First-principles data

r2SCAN shifted to the HSE06 gap with spin–orbit coupling gives US2O9 (P-1) a principal refractive index at 589 nm (8° from b) of 1.66, a refractive index at 36° from [001] at a wavelength of 589 nm of 1.68 and a refractive index at 589 nm in a direction 46° from the a axis of 1.76.
r2SCAN+U shifted to the HSE06 gap predicts that NiP2O6 (C2/c) has a refractive index at 6° from [001] at a wavelength of 589 nm of 1.66, a refractive index nb at 589 nm of 1.69 and an index of refraction at 589 nm approximately perpendicular to the bc-plane of 1.70.
r2SCAN+rVV10 shifted to the HSE06 gap predicts that I3 P1 Zn3 (Pm) has a refractive index nb at 589 nm of 2.46, a refractive index at 589 nm in a direction 42° from the a axis of 2.47 and a refractive index at 42° from [001] at a wavelength of 589 nm of 2.49.
r2SCAN shifted to the HSE06 gap gives Cu1 La1 O8 W2 (P-1) a refractive index at 12° from [001] at a wavelength of 589 nm of 2.09, a refractive index at 589 nm in a direction 14° from the a axis of 2.28 and a principal refractive index at 589 nm (30° from b) of 2.42.
r2SCAN shifted to the HSE06 gap gives N6 Sc1 W2 Y1 (C2/c) a refractive index nb at 589 nm of 2.67, a refractive index at 21° from [001] at a wavelength of 589 nm of 2.73 and a refractive index at 589 nm in a direction 46° from the a axis of 2.80.
r2SCAN shifted to the HSE06 gap predicts that As1 Cs2 O4 Rb1 (Imm2) has a na(589 nm) of 1.66, a refractive index nb at 589 nm of 1.65 and a refractive index n in the crystallographic c direction at λ = 589 nm of 1.67.
r2SCAN shifted to the HSE06 gap predicts that Ag1 Ga5 S4 Se4 (P-42m) has a refractive index at 589 nm (E ⊥ c) of 2.67 and a refractive index n in the crystallographic c direction at λ = 589 nm of 2.72.
r2SCAN shifted to the HSE06 gap gives Ga1 I1 Ni1 O6 (P-31c) a refractive index at 589 nm (E ⊥ c) of 2.04 and a refractive index n in the crystallographic c direction at λ = 589 nm of 2.00.
r2SCAN shifted to the HSE06 gap gives Na1 Np1 O6 Pt1 (P-31c) a refractive index at 589 nm (E ⊥ c) of 2.65 and a refractive index n in the crystallographic c direction at λ = 589 nm of 2.12.
r2SCAN shifted to the HSE06 gap predicts that O7 P2 Pt1 (P21/c) has a refractive index at 589 nm in a direction 11° from the a axis of 1.89, a refractive index nb at 589 nm of 1.98 and a refractive index at 12° from [001] at a wavelength of 589 nm of 2.00.
r2SCAN shifted to the HSE06 gap predicts that Ba4 O10 Sn3 (Cmce) has a na(589 nm) of 1.92, a refractive index nb at 589 nm of 1.97 and a refractive index n in the crystallographic c direction at λ = 589 nm of 1.92.
r2SCAN+rVV10 shifted to the HSE06 gap gives In2UI4Cl2 (C2/m) a RI (λ = 589 nm, ⊥ ab plane) of 2.22, a na(589 nm) of 2.29 and a refractive index nb at 589 nm of 2.30.